Calculated properties

According to HISS, interstitial hydrogen in amorphous indium silicon zinc oxide (In:Si:Zn = 3:1:2) (averaged over sites) (remark: a learned potential made the glass; not checked against measurements; some of its traps are shallow in r2SCAN, and may ionise in a larger cell) has a formation energy difference ΔE_f (OH adjacent to two trapped electrons − hydride, q = -1) of -0.36 eV.